Simulation summary

Compound; Functional; Remark; Result
an adatom of N on free-standing monolayer 1T-ZrSe2; rev-vdW-DF2; -; preferred charge state when the Fermi level lies at the middle of the band gap 0.00 e
Ag on Pd's site in free-standing monolayer PdS2 (pentagonal); dielectric-dependent range-separated hybrid r2SCAN; -; "preferred charge state when the Fermi level lies at the middle of the band gap 0.00 e; maximum stable defect charge q_max 1 e; lowest thermodynamically stable charge state -1 e"
P on S's site in free-standing monolayer WS2 (2H) under 2% biaxial compression; r2SCAN+rVV10; -; preferred charge state when the Fermi level lies at the middle of the band gap -1 e
Co_Zr point defect in suspended monolayer 1T-ZrS2; dielectric-dependent range-separated hybrid r2SCAN; a charge is only barely stable; "preferred charge state when the Fermi level lies at the middle of the band gap -1 e; maximum stable defect charge q_max 2 e; lowest thermodynamically stable charge state -2 e"
OH on Se's site in free-standing monolayer SnSe (puckered); r2SCAN+rVV10; -; preferred charge state when the Fermi level lies at the middle of the band gap 1 e